First-principles data

Calculations on Cu2Te2S in #12 with r²SCAN+SOC yield a DOS near EF (about ±0.2 eV) of 0.429 states/eV per atom.
Calculations on CrGaNb2O8 in C2/m with HSE06 hybrid DFT yield an average distance from Nb to its 4 nearest neighbors of 1.848 Å.
Calculations on Zn2Mg5O7 in #139 with rigid-ion Morse (force field) yield a c44 of 109.9 GPa, a ν_VRH of 0.251, a speed of sound (longitudinal, polycrystalline) of 8.237 km s⁻¹, a polycrystalline transverse sound velocity of 4.752 km s⁻¹ and a Debye temperature from elastic wave velocities of 744.5 K.
With DFT (PBEsol), we obtain for CuTa in #187 a bulk modulus B of 177 GPa.